{"formula": "tetragonal scandium zirconium nitride (Sc4ZrN4)", "sg": "No. 87", "case": "(101) face, t_film = 11.4 Å", "xc": "HISS", "DOS within ~0.2 eV of EF [states/eV per atom]": 0.256}
{"formula": "TaRh", "sg": "P2/m", "case": "(001) surface, 11.3 Å film", "xc": "TM", "DOS within ~0.2 eV of EF [states/eV per atom]": 0.718}
{"formula": "orthorhombic B3 N1 Ti3(001) surface", "sg": "No. 63", "case": "t_film = 6.0 Å", "xc": "DFT-HSE06", "DOS within ~0.2 eV of EF [states/eV per atom]": 0.308}
{"formula": "monoclinic intermetallic In5Sn6(110) surface", "sg": "No. 12", "case": "t_film = 16.2 Å", "xc": "DFT (LDA)", "DOS within ~0.2 eV of EF [states/eV per atom]": 0.482}